Simulation summary

formula	space group	method	result
I-Cu2MoS4	I-42m	r²SCAN+D4	density 3.99 g/cm³; energy above competing phases 59 meV/atom
ordered MgSe0.2S0.8	I4/mmm	TDDFT on the F centre (PBE0, in an embedded cluster)	mean energy of the F centre's absorption band by TDDFT 3.17 eV; photon energy of the lowest part of the F centre's band by TDDFT 3.17 eV; splitting of the F centre's band by TDDFT 0.00 eV